First-principles data

DFT-r2SCAN gives the (105) surface of Ta3Mo4 in I4/mmm an E_vac − EF of 4.37 eV.
DFT-r2SCAN predicts that a (1 1 0)-oriented surface of cubic BiNiHf in F4̄3m (no spin) has an E_vac − EF of 4.16 eV.
DFT-r2SCAN predicts that a (123̄2)-oriented surface of rhombohedral Al₃PtZr₂ in R3̄m has an E_vac − EF of 3.94 eV.
DFT-r2SCAN gives the (332) surface of Zr2Al in I4/mcm an E_vac − EF of 3.97 eV.
DFT-r2SCAN gives the (10-14) surface of EuGdPd2P2 in P63/mmc an E_vac − EF of 3.71 eV.
DFT-r2SCAN gives a (011̄2)-oriented surface of trigonal AlW₂ in P3̄m1 an E_vac − EF of 4.48 eV.
r²SCAN+rVV10 gives a (1 0 3)-oriented surface of tetragonal Mo₂ThGe₂C in P4/mmm an E_vac − EF of 3.84 eV.
DFT-r2SCAN predicts that a (1 0 3)-oriented surface of tetragonal BiLu₂O₂ in I4/mmm has an E_vac − EF of 3.70 eV.